{"compound": "MgNbB4", "space_group": "P6/mmm", "method": "isotropic Eliashberg theory in PBEsol", "superconducting temperature by isotropic Eliashberg theory [K]": 3.2}
{"compound": "AgScTe2", "space_group": "C2/m", "method": "HSE06", "calculated least direct gap [eV]": 1.33, "density [g/cm³]": 5.77, "energy above competing phases [meV/atom]": -14}
{"compound": "InNb2O6", "space_group": "P42/mnm", "method": "r2SCAN", "remark": "the magnetic order is undecided", "net moment [μB/atom]": 0.11}
{"compound": "ScW2C3", "space_group": "P-6m2", "method": "PBEsol", "net moment [μB/atom]": 0.00}
{"compound": "Ag2CuTaSe4", "space_group": "P-42m", "method": "r²SCAN+rVV10", "calculated band gap [eV]": 1.75}
{"compound": "tin monoarsenide", "space_group": "Pnnm", "method": "r²SCAN+rVV10", "density [g/cm³]": 6.25, "energy above competing phases [meV/atom]": 57, "cohesive energy [eV/atom]": 3.30, "states at Fermi level [per eV per atom]": 0.22}
{"compound": "tristrontium tungstate", "space_group": "P21/c", "method": "r²SCAN+U", "density [g/cm³]": 6.10, "energy above competing phases [meV/atom]": 5}
{"compound": "In3AsSe3(310) surface", "space_group": "Cm", "method": "r²SCAN+rVV10", "surface energy [J/m2]": 0.58}
{"compound": "DyMg2Ir3", "space_group": "P-3m1", "method": "PBEsol", "bulk modulus [GPa]": 150}
{"compound": "Sc3AsSe3", "space_group": "Pm-3m", "method": "r2SCAN", "density [g/cm³]": 4.68, "energy above competing phases [meV/atom]": 109, "cohesive energy [eV/atom]": 4.97}
{"compound": "Sc2Os3Al(10-12) surface", "space_group": "P63/mmc", "method": "r2SCAN", "work function [eV]": 3.86}
{"compound": "MnAl2CrN4(100) surface", "space_group": "I-4", "method": "r2SCAN", "surface energy [J/m2]": 2.77}